Calculated properties

TASK on r²SCAN+rVV10 geometries run on Ru/o-Hf₀.₅Zr₀.₅O₂/Ru stack in short circuit ((111)-oriented Pca2_1 film, (0001)-oriented metal), 6 cation planes thick, ordered alloy, hcp Ru strained to fit the film, abrupt single-domain model, polarization counted from cubic fluorite, with Hf in place of all the outermost cations at its top interface, polarized away from the top interface (remark: not checked against measurements) finished: change in electron barrier height at the top interface relative to the stoichiometric interface = -0.07 eV
DD-r²SCAN run on zincblende SiGe, V(Ge)-B(Ge), ordered alloy, total magnetic moment 1 μB for q = 0 and 0 μB for q = -1 (remark: the same atoms are lower as another defect; the spin is unsure; a lower electronic state was found; such values missed their lab check) finished: Eem for electron capture at q = 0 (vertical, if radiative) = 0.41 eV, vertical optical transition energy for hole ionization at q = 0 = 0.69 eV
RPBE on rescaled rev-vdW-DF2 geometries run on F in place of one Ru atom 2.3 Å below the Ru(10-11) surface (remark: the same calculation in rev-vdW-DF2 missed its lab check on pure metals) finished: incorporation energy of F in place of Ru (F supplied by gaseous HF minus ½ H₂, displaced atom going to crystalline Ru) = 4.74 eV, solute segregation energy (zero at the corresponding site 4.4 Å deep, negative where this site is more stable) = 0.05 eV
r2SCAN run on CdTe [F-43m], in shear on (001) along [100], other stresses relaxed finished: relative volume change at 28% shear strain = -6.3 %
transition-state theory on rev-vdW-DF2//r²SCAN+rVV10 run on bare a-InGaZnO₄, reaction N2H4 → NHNH2* + H* (dissociative adsorption), slab area 1.16 nm² per cell (remark: r2SCAN+rVV10 missed its lab check on barriers; a lower path may exist; one patch of a glass that a learned potential made) finished: log10(kf/s⁻¹) at 100 °C starting from the adsorbed pre-reaction complex = 1.4, log10(kf/s⁻¹) at 200 °C starting from the adsorbed pre-reaction complex = 3.9, log10(kf/s⁻¹) at 300 °C starting from the adsorbed pre-reaction complex = 5.5, log10(kf/s⁻¹) at 400 °C starting from the adsorbed pre-reaction complex = 6.6
r2SCAN run on amorphous In-Ga-Zn oxide (In:Ga:Zn = 1:4:1), O atom (bonded to 1 Ga and 2 Zn; 2.89 Å from the defect) at an O vacancy holding two H (charge 0; as two H on metals; the missing O was bonded to 3 Ga; nearest metals Ga at 2.1 Å, Ga at 2.3 Å, Ga at 2.9 Å, Zn at 3.0 Å and Ga at 3.2 Å) (remark: not checked against measurements; a learned potential made the glass; includes a lasting rearrangement of the glass; with the core hole its sign may differ) finished: initial-state O 1s core-level binding energy shift relative to the O average in the defect-free film = 0.02 eV, initial-state O 1s core-level binding energy shift relative to the same atom in the defect-free structure = 0.33 eV
HSE06 on r²SCAN geometries run on a-InGaO (In:Ga = 1:5), Ga atom (with a share of the trapped electrons; neighbours O at 1.85, 1.86 and 1.90 Å; nearest metal In at 2.60 Å; 3.16 Å from the defect) at interstitial H (charge -1; as a hydroxyl; nearest metals Ga at 2.6 Å, In at 2.7 Å, Ga at 2.8 Å, Ga at 2.9 Å and Ga at 3.2 Å) (remark: such values missed their lab check; a learned potential made the glass; metals trap two of the electrons, and in HSE06 such forms are almost never as stable as charge +1; includes a lasting rearrangement of the glass) finished: ⁷¹Ga NMR quadrupolar coupling parameter C_Q = -17.1 MHz, ηQ = 0.86
HSE06 run on α-quartz silicon dioxide [P3₂21], Hf(Si)-Hf(Si), charge -1, spin 1/2, about C1 symmetry, nucleus: O with 1 Si at 1.58 Å and 1 Hf at 1.95 Å, 3.7 Å from the atom with the most spin finished: p-orbital spin population in the atom's PAW sphere = 0.012 electrons
RPBE//rev-vdW-DF2 run on the reaction CH3CH2I* → CH2CH2I* + H* on Mo(110) precovered with 5.3 Br per nm², 1.12 nm² cell (remark: the layer rearranges into a higher form than its reference, and a lower one may exist; the saddle is mainly another motion than the bond's breaking; further bonds break past the saddle; the reactant is unbound in this method, so this means little; the top lies below the separated reactants or products) finished: activation energy (Ea) relative to the adsorbed reactant state = 0.43 eV
r²SCAN on r²SCAN+rVV10 geometries run on chlorinated rutile TiO2(110), with 2.6 terminal Cl and 2.6 bridging Cl per nm², intact adsorbed RuO4, adsorbate coverage of 0.87 per nm² finished: ΔE_vac relative to the adsorbate-free surface = -0.40 eV
PBEsol ΔSCF on r²SCAN+rVV10 geometries run on clean (10-10) surface of AlN, C atom (in C2H5Zn; bonded to 2 H, C and Zn) of the adsorbed product of the step ZnEt2 → ZnEt* + Et*, adsorbate coverage of 1.08 per nm² (remark: its lab check passed, but had no case like this; the product may have lower forms) finished: C 1s core-level binding energy (CLBE, from the surface's pre-adsorption vacuum level, aligned to one measured peak) = 289.33 eV
optB86b-vdW run on bilayer of H-MoSeTe (Te-Mo-Se from the bottom) on H-MoSeTe (Se-Mo-Te from the bottom) in AbA AcA stacking, stacking sequence read from the bottom up, capital letters denote anions (remark: not checked against measurements; sensitive to the choice of valence shells) finished: stacking energy relative to AbA BaB = 90.18 meV per unit cell, vertical distance between the nearest atomic planes of adjacent layers = 4.144 Å
optB88-vdW//rev-vdW-DF2 run on reaction ZrCl4* + Al* → ZrCl3* + AlCl* on Al-terminated D023-ZrAl3(110) (remark: this method puts whole depositions too far uphill) finished: reaction energy E_rxn, non-interacting separate adsorbates = 0.82 eV
PBEsol run on Tm-doped polar orthorhombic ZrO₂ (Pca2₁) with Tm on 6.25% of cation sites and charge-compensating vacancies on 1.56% of O sites, no applied stress, Zr₃₀Tm₂O₆₃ quasirandom supercell (one configuration), homogeneous reversal via polar-spacer layer interchange (remark: the same calculation in r2SCAN+rVV10 missed its lab check; real films switch at far lower fields) finished: Ec,int from the path's maximum slope, forward direction = 7.3 MV/cm, Ec,int from the path's maximum slope, backward direction = 6.1 MV/cm
r2SCAN run on zinc-blende GaAs [F-43m], Ga on As's site next to a vacancy of As, charge -1, atom: Ga with 4 Ga at 2.34 to 2.42 Å, part of the defect finished: ground-state Bader charge of Ga = -0.05 e, defect-induced change in the Bader charge on gallium = -0.72 e
r2SCAN run on one H substituting for O in amorphous In-Ga-Sn oxide (In:Ga:Sn = 1:1:1), q = -1, H–Sn = 1.71 Å, H–In = 1.97 Å, nearest O at 2.34 Å from H (remark: a learned potential made the glass; this method's wavenumbers just missed their lab check) finished: highest harmonic wavenumber of H = 1967 cm^-1, QB(H) = -0.39 e
HSE06 run on polar orthorhombic hafnium dioxide [Pca2₁], Ti(Hf) center, charge -1, spin 1/2, about C1 symmetry, nucleus: O with 1 Ti at 2.03 Å and 2 Hf at 2.10 Å, 2.03 Å from the atom with the most spin (remark: the electron may be partly the host's own) finished: ¹⁷O hyperfine coupling (Axx + Ayy + Azz)/3 = 3.69 MHz, A_dip(¹⁷O) (A∥ = A_iso + 2A_dip) = -1.77 MHz, ¹⁷O quadrupole coupling constant = 1.97 MHz, quadrupolar asymmetry parameter ηQ = 0.39, spin density integrated over the atom's Voronoi cell = 0.012 electrons, integrated s spin density inside the atomic PAW sphere = -0.001 electrons
PBEsol on rescaled r²SCAN geometries run on additional O atom in a-Ta₅₀Si₂₀N₃₀, averaged over structural models, ZPE neglected (remark: not checked against measurements; a most stable site has a host atom moved to another place, and a lower one may have been missed; the glass itself settled at a site, which makes this unsure; a site's energy may be too low, if the glass itself settled; a learned potential made the glass) finished: E_sol (most stable site, per atom, vs. triplet O₂ gas) = -3.78 eV
r2SCAN run on monoclinic zirconium oxide [P2₁/c], Si(Zr)-N(O), charge state +2, 3-fold coordinated O site, C1 symmetry finished: bond length r(N–O) in the defect centre = 1.371 Å, average Si–O bond length over 3 bonds to the defect Si = 1.718 Å, total magnetic moment (spin contribution) = 1 μB
PBEsol on HSE06 geometries run on hafnon (hafnium orthosilicate), Ti(Hf)-Si(Hf), charge -1, spin 1/2, about Cs symmetry, nucleus: Ti with 7 O at 1.97 to 2.21 Å, part of the defect and with the most spin (remark: transition-metal guests' couplings missed their lab check; the orbital term is left out, and may be large) finished: axial component of the ⁴⁷Ti hyperfine tensor, (A∥ − a_iso)/2 = 15.4 MHz
optB86b-vdW on r²SCAN geometries run on niobium disilicide (NbSi₂) [P6₂22], Pd(Si) center, chemical potentials bounded by the elemental phases or spontaneous vacancy formation, competing compounds not considered (remark: not checked against measurements) finished: solution energy of Pd under Nb-rich conditions, relative to bulk Pd = 0.20 eV, solution energy of Pd under Si-rich conditions, relative to bulk Pd = 1.00 eV
LAK on r²SCAN geometries run on c-Si (Fd-3m) at a substitutional N doping level of 2.3×10²⁰ cm⁻³ (atomic fraction 0.463%), periodic dopant array, charge state q = 0, cell fixed to the undoped r2SCAN lattice, local symmetry 3m, no SOC (remark: not checked against measurements; another form is close in energy, and other methods may prefer it) finished: fraction of the conduction band edge state on nitrogen = 1.3 %, conduction band edge spin splitting (minority minus majority) = -0.038 eV
r2SCAN run on platinum dialuminide (PtAl₂) [Fm-3m], freestanding 0.83 nm thick membrane with (110) surface orientation, made, 4-atomic-layer-thick film (remark: this method missed its lab check on elements' work functions) finished: electron work function = 4.56 eV
DD-PBE0 on r²SCAN geometries run on an extra In atom in amorphous LaAlO3, Fermi level at mid-gap (remark: not checked against measurements; a learned potential made the glass) finished: charge state with the lowest formation energy = 3 e
r2SCAN run on a Ga vacancy with added 2 H near the interface of amorphous Al2O3 on amorphous InGaZnO4, 2.2 Å into the amorphous InGaZnO4 from interface 1 (remark: one site in one model; this method missed its lab check) finished: relaxed O-H bond length, charge +1 = 0.996 Å, harmonic ν(O-H) at charge state +1 = 3122 cm^-1, O-H stretching-mode wavenumber including anharmonicity, charge state +1 = 2755 cm^-1, harmonic ν̃(O–D) for defect charge +1 = 2273 cm^-1, anharmonic fundamental O–²H stretch wavenumber, charge state +1 = 2083 cm^-1
RPBE//rev-vdW-DF2 run on reaction SiHCl₃* → SiCl₃* + H* on Si-terminated PtSi(011) (axes b < a < c) precovered with 6.3 Cl per nm², cell cross-section 1.58 nm^2 (remark: the surface itself rearranges; the clean surface was searched harder than the layer) finished: change in transition-state energy from the clean surface, with both energies relative to the gas = 2.05 eV
transition-state theory on rev-vdW-DF2//r²SCAN+rVV10 run on bare InP(110), etch step CHF3(g) → CHF2 (on 1 P) + F (on 1 In) (CHF3 breaking its C-F bond), 1.47 nm² cell (remark: not checked against measurements) finished: log10 of the rate in s⁻¹ at which a free site reacts over the barrier with the gas at 1 Torr, 25 °C = -14.8, log10 of the rate in s⁻¹ at which a free site reacts over the barrier with the gas at 1 Torr, 250 °C = -7.7, log10 of the rate in s⁻¹ at which a free site reacts over the barrier with the gas at 1 Torr, 600 °C = -3.6, log10 of the rate coefficient in s⁻¹ for crossing the activation barrier from the adsorbed state, 25 °C = -8.3, log10 of the rate coefficient in s⁻¹ for crossing the activation barrier from the adsorbed state, 250 °C = 0.2, log10 of the rate coefficient in s⁻¹ for crossing the activation barrier from the adsorbed state, 600 °C = 4.8
r²SCAN+rVV10//rev-vdW-DF2 run on splitting of H₂* into 2 H* on NiAl(110) terminated by both Al and Ni, with H precoverage of 14.9 per nm², cell cross-section 0.94 nm^2 (remark: the same calculation in rev-vdW-DF2 missed its lab check on clean surfaces' barriers; DFT didn't follow the whole path) finished: activation energy (Ea) relative to the adsorbed reactant state = 0.37 eV, Ea,app (from the gas-phase reactant) = 0.27 eV
r²SCAN-D4/SMD//B3LYP-D4 run on aqueous reaction Si(OH)3(OC(O)(CH3)) + H3PO4 → CH3COOH + Si(OH)3(OP(O)(OH)2), 1 M in pure H2O, no dissociation, no explicit solvent waters (remark: checked against only a few measurements) finished: reaction Gibbs energy ΔrG at 25 °C = -16.3 kJ/mol
r²SCAN ΔSCF on HSE06 geometries run on amorphous Al₂O₃/amorphous In₃GaZn₂O₈ heterostructure, In atom (bonded to 5 O at 2.03 to 2.25 Å; 3.2 Å from the defect's centre; 5.1 Å into the amorphous In3GaZn2O8 from the interface) at an O vacancy with added 2 H (charge +4; 2.3 Å into the amorphous In3GaZn2O8 from the interface) in a stack (remark: atoms' shifts narrowly missed their lab check; one small model of the interface; includes a wider rearrangement of the stack; an unsure alignment; the passivant doesn't stay bonded at the defect; the defect has rebonded away from its first site) finished: EB − ⟨EB⟩ for In 3d (average taken inside the amorphous In₃GaZn₂O₈ without the defect) = 1.05 eV
ωB97X-D3(BJ) run on gas-phase formation of Ta(CH₃O)₄F and HF from Ta(CH₃O)₃F₂ and CH₃OH by protonolysis finished: newly formed Ta–O bond distance in product 1 = 1.89 Å, Mayer bond order between the newly bonded Ta and O atoms in the first product = 1.11, q_Hirshfeld(Ta) in product 1 = 0.88 e, d(H–F) of the new bond in the second product = 0.93 Å, MBO(H–F) for the new bond in the second product = 0.97
rev-vdW-DF2 run on otherwise hydrogen-saturated 2×1 silicon (001) surface, band of the Si-O stretch of OH bonded to Si (mixed with the bend of OH bonded to Si; motion of the slab's own bonds; the lower in wavenumber of 2 such; one mode per cell) at the reacting site after the step H2O(g) → OH* + H* (at the two atoms of one dimer (bare Si and bare Ge)), supercell cross-section 2.4 nm² (remark: the product may have lower forms) finished: harmonic frequency ω = 767 cm^-1